DFT results

Calculations on Al1 Bi1 La1 O4 Sr2 in P4/nmm, #129 with r²SCAN yield a mass per unit volume of 6.33 g/cm³, an E_compound − E_competing phases of 50 meV/atom, an atomisation energy per atom of 5.61 eV/atom and a density of states at the Fermi level of 0.07 per eV per atom.
Calculations on SbTe in P-3m1 with rev-vdW-DF2 yield a mass per unit volume of 6.38 g/cm³, an E_compound − E_competing phases of 2 meV/atom and a density of states at the Fermi level of 0.02 per eV per atom.
Calculations on Li63Al8N8 in P3m1 with r²SCAN yield a mass per unit volume of 0.86 g/cm³, an E_compound − E_competing phases of 10 meV/atom, an atomisation energy per atom of 2.43 eV/atom and a density of states at the Fermi level of 0.38 per eV per atom.
With r2SCAN+rVV10, we obtain for As5 Hf1 Ta4 in I4_1md, #109 a mass per unit volume of 12.03 g/cm³, an E_compound − E_competing phases of 38 meV/atom, an atomisation energy per atom of 6.24 eV/atom and a density of states at the Fermi level of 0.38 per eV per atom.
Calculations on Ge2 H6 Hg1 P6 Si20 in R-3, #148 with r²SCAN yield a mass per unit volume of 2.40 g/cm³, an E_compound − E_competing phases of 45 meV/atom and an atomisation energy per atom of 3.90 eV/atom.
Calculations on Pd3 S4 in Fd-3m, #227 with r²SCAN yield a mass per unit volume of 5.87 g/cm³, an atomisation energy per atom of 3.77 eV/atom and a density of states at the Fermi level of 0.278 per eV per atom.
With r2SCAN+rVV10, we obtain for B6 Na1 Si1 in Imma, #74 a mass per unit volume of 2.56 g/cm³, an E_compound − E_competing phases of 82 meV/atom and an atomisation energy per atom of 5.50 eV/atom.
With r2SCAN+rVV10, we obtain for Ca1 Li2 S4 Sn1 in I-42m, #121 a mass per unit volume of 2.97 g/cm³, an E_compound − E_competing phases of 46 meV/atom and an atomisation energy per atom of 4.03 eV/atom.
With PBEsol, we obtain for Ba1 O3 Ta1 in Pm-3m, #221 a mass per unit volume of 9.02 g/cm³, an E_compound − E_competing phases of 0 meV/atom and a density of states at the Fermi level of 0.23 per eV per atom.
Calculations on Ba3 Ga8 Li2 Mg2 N12 in Cm, #8 with r²SCAN yield a mass per unit volume of 5.70 g/cm³ and an atomisation energy per atom of 4.12 eV/atom.
With r²SCAN, we obtain for Cs1 La1 O4 Si1 in Pnma, #62 a mass per unit volume of 5.43 g/cm³, an E_compound − E_competing phases of 68 meV/atom and an atomisation energy per atom of 6.02 eV/atom.
Calculations on O4 Sn1 Zr1 in Cmmm, #65 with r²SCAN yield a mass per unit volume of 6.06 g/cm³ and an atomisation energy per atom of 6.15 eV/atom.
With r²SCAN, we obtain for Ge2 N8 Ti9 in P-3m1, #164 a mass per unit volume of 5.66 g/cm³, an E_compound − E_competing phases of 33 meV/atom, an atomisation energy per atom of 6.32 eV/atom and a density of states at the Fermi level of 0.38 per eV per atom.
With r2SCAN+D4, we obtain for Hg1 S4 Sb2 in C2/m, #12 a mass per unit volume of 5.39 g/cm³ and an E_compound − E_competing phases of 1 meV/atom.
With r²SCAN, we obtain for N1 Sc1 Zr1 in P-6m2, #187 a mass per unit volume of 5.22 g/cm³, an E_compound − E_competing phases of 86 meV/atom, an atomisation energy per atom of 6.21 eV/atom and a density of states at the Fermi level of 0.31 per eV per atom.
Calculations on Be1 K1 O9 P3 in P2_12_12_1, #19 with r2SCAN+rVV10 yield a mass per unit volume of 2.51 g/cm³, an E_compound − E_competing phases of 2 meV/atom and an atomisation energy per atom of 5.45 eV/atom.
Calculations on B1 C1 Mg2 in R3m, #160 with r²SCAN yield a mass per unit volume of 2.58 g/cm³, an E_compound − E_competing phases of 200 meV/atom, an atomisation energy per atom of 4.24 eV/atom and a density of states at the Fermi level of 0.23 per eV per atom.
With r²SCAN, we obtain for LiCuS in F-43m a mass per unit volume of 4.03 g/cm³, an E_compound − E_competing phases of 29 meV/atom and an atomisation energy per atom of 3.65 eV/atom.
Calculations on Ag1 Fe1 O6 Pt2 in C2/m, #12 with r2SCAN+U yield a mass per unit volume of 7.45 g/cm³ and an E_compound − E_competing phases of 71 meV/atom.
Calculations on GaClF2 in Imma (no spin) with r2SCAN+rVV10 yield a mass per unit volume of 4.14 g/cm³ and an atomisation energy per atom of 3.81 eV/atom.
Calculations on α-Cr2O3 with r²SCAN yield a mass per unit volume of 5.24 g/cm³, an E_compound − E_competing phases of -154 meV/atom and an atomisation energy per atom of 5.53 eV/atom. Measurements on it find a density of 5.22 g/cm³ (296 K, bulk) and a cohesive energy of 5.54 eV per atom (heats of formation).
With r2SCAN+rVV10, we obtain for Ag1 Lu1 S2 in I4_1md, #109 a mass per unit volume of 6.97 g/cm³, an E_compound − E_competing phases of 17 meV/atom and an atomisation energy per atom of 4.98 eV/atom.
With r2SCAN+U, we obtain for K1 O3 V1 in Pbcm, #57 a mass per unit volume of 2.93 g/cm³ and an E_compound − E_competing phases of -18 meV/atom. When it is measured, the density is 2.9 g/cm³ (orthorhombic, directly measured).
Calculations on Cs1 Cu3 Se2 in C2/m, #12 with r2SCAN+rVV10 yield a mass per unit volume of 6.31 g/cm³, an E_compound − E_competing phases of 30 meV/atom and an atomisation energy per atom of 3.62 eV/atom.
Calculations on Al2 O12 Si4 in P-1, #2 with r2SCAN+rVV10 yield a mass per unit volume of 2.77 g/cm³, an E_compound − E_competing phases of 82 meV/atom and an atomisation energy per atom of 6.29 eV/atom.
Calculations on Bi3 La3 O11 in Pn-3, #201 with r²SCAN yield a mass per unit volume of 7.96 g/cm³, an E_compound − E_competing phases of 92 meV/atom, an atomisation energy per atom of 5.13 eV/atom and a density of states at the Fermi level of 0.23 per eV per atom.
Calculations on O7 P1 Sm3 in P2_1/c, #14 with r²SCAN yield a mass per unit volume of 5.63 g/cm³ and an E_compound − E_competing phases of 137 meV/atom.
With r²SCAN, we obtain for RbHg2AlTe4 in P3121 a mass per unit volume of 5.70 g/cm³, an E_compound − E_competing phases of 18 meV/atom and an atomisation energy per atom of 2.37 eV/atom.
Calculations on N2 Sn1 Zn1 in P-4m2, #115 with r2SCAN+rVV10 yield a mass per unit volume of 6.61 g/cm³, an E_compound − E_competing phases of 9 meV/atom and an atomisation energy per atom of 3.83 eV/atom.
Calculations on In1 Pt4 Sn1 Th2 in P-3m1, #164 with r²SCAN yield a mass per unit volume of 14.23 g/cm³, an E_compound − E_competing phases of 34 meV/atom, an atomisation energy per atom of 6.10 eV/atom and a density of states at the Fermi level of 0.47 per eV per atom.
With r²SCAN, we obtain for H1 O1 Tm1 in Pnma, #62 a mass per unit volume of 8.79 g/cm³ and an E_compound − E_competing phases of 5 meV/atom.
With r2SCAN+rVV10, we obtain for Ba1 Sn19 Sr3 Zn4 in R3m, #160 a mass per unit volume of 5.87 g/cm³, an E_compound − E_competing phases of 57 meV/atom and an atomisation energy per atom of 3.24 eV/atom.